Computed values

When Ba2Fe2As2N (C2/m) is calculated with r2SCAN meta-GGA, the mean atoms-in-molecules (AIM) charge on Ba is 1.33 e, the mean atoms-in-molecules (AIM) charge on Fe is 0.74 e, the mean atoms-in-molecules (AIM) charge on As is -1.31 e and the mean atoms-in-molecules (AIM) charge on N is -1.52 e.

When tetragonal Cs2AgCl5 (I4mm) is calculated with r2SCAN+rVV10, the mean atoms-in-molecules (AIM) charge on Cs is 0.87 e, the mean atoms-in-molecules (AIM) charge on Ag is 0.87 e and the mean atoms-in-molecules (AIM) charge on Cl is -0.52 e.

When monoclinic Rb2BaSrCl6 (P2_1/c) is calculated with r2SCAN+rVV10, the mean atoms-in-molecules (AIM) charge on Rb is 0.87 e, the mean atoms-in-molecules (AIM) charge on Ba is 1.61 e, the mean atoms-in-molecules (AIM) charge on Sr is 1.63 e and the mean atoms-in-molecules (AIM) charge on Cl is -0.83 e.

When tetragonal Co5SiB2 (I4/mcm) is calculated with r2SCAN meta-GGA, the mean atoms-in-molecules (AIM) charge on Co is 0.09 e, the mean atoms-in-molecules (AIM) charge on Si is 0.21 e and the mean atoms-in-molecules (AIM) charge on B is -0.32 e.

When trigonal Ba2Pd12Bi7 (P-3) is calculated with r2SCAN meta-GGA, the mean atoms-in-molecules (AIM) charge on Ba is 1.31 e, the mean atoms-in-molecules (AIM) charge on Pd is -0.39 e and the mean atoms-in-molecules (AIM) charge on Bi is 0.29 e.

When orthorhombic LaTe2 (Pma2) is calculated with r2SCAN+rVV10, the mean atoms-in-molecules (AIM) charge on La is 1.71 e and the mean atoms-in-molecules (AIM) charge on Te is -0.86 e.

When hexagonal LaRh3Pd2 (P6/mmm) is calculated with r2SCAN meta-GGA, the mean atoms-in-molecules (AIM) charge on La is 1.68 e, the mean atoms-in-molecules (AIM) charge on Rh is -0.31 e and the mean atoms-in-molecules (AIM) charge on Pd is -0.37 e.

We ran r2SCAN meta-GGA on Zr2InC MAX phase (P63/mmc) and found that its mean atoms-in-molecules (AIM) charge on Zr is 1.60 e, its mean atoms-in-molecules (AIM) charge on In is -0.96 e and its mean atoms-in-molecules (AIM) charge on C is -2.24 e.

When AgMn(IO3)4 (P-1) is calculated with r2SCAN+rVV10, the mean atoms-in-molecules (AIM) charge on Ag is 0.77 e, the mean atoms-in-molecules (AIM) charge on Mn is 1.89 e, the mean atoms-in-molecules (AIM) charge on I is 2.70 e and the mean atoms-in-molecules (AIM) charge on O is -1.12 e.

We ran r2SCAN meta-GGA on orthorhombic Cr5Rh6Ge (Immm) and found that its mean atoms-in-molecules (AIM) charge on Cr is 0.85 e, its mean atoms-in-molecules (AIM) charge on Rh is -0.76 e and its mean atoms-in-molecules (AIM) charge on Ge is 0.31 e.

We ran r2SCAN+rVV10 on trigonal CuNb2S4 (P3m1) and found that its mean atoms-in-molecules (AIM) charge on Cu is 0.54 e, its mean atoms-in-molecules (AIM) charge on Nb is 1.61 e and its mean atoms-in-molecules (AIM) charge on S is -0.94 e.

When triclinic Co2Ni4Rh3 (P-1) is calculated with r2SCAN meta-GGA, the mean atoms-in-molecules (AIM) charge on Co is 0.31 e, the mean atoms-in-molecules (AIM) charge on Ni is 0.09 e and the mean atoms-in-molecules (AIM) charge on Rh is -0.32 e.

We ran r2SCAN meta-GGA on orthorhombic V4P3 (Cmcm) and found that its mean atoms-in-molecules (AIM) charge on V is 1.06 e and its mean atoms-in-molecules (AIM) charge on P is -1.41 e.

When trigonal LiAc3Mn2O9 (P-3m1) is calculated with r2SCAN+U, the mean atoms-in-molecules (AIM) charge on Li is 0.90 e, the mean atoms-in-molecules (AIM) charge on Mn is 1.96 e, the mean atoms-in-molecules (AIM) charge on Ac is 2.29 e and the mean atoms-in-molecules (AIM) charge on O is -1.30 e.

When monoclinic CuNpSe2 (P2_1/c) is calculated with r2SCAN meta-GGA, the mean atoms-in-molecules (AIM) charge on Cu is 0.34 e, the mean atoms-in-molecules (AIM) charge on Np is 1.77 e and the mean atoms-in-molecules (AIM) charge on Se is -1.06 e.

When tetragonal CaRhGe3 (I4mm) is calculated with r2SCAN meta-GGA, the mean atoms-in-molecules (AIM) charge on Ca is 1.43 e, the mean atoms-in-molecules (AIM) charge on Rh is -0.94 e and the mean atoms-in-molecules (AIM) charge on Ge is -0.16 e.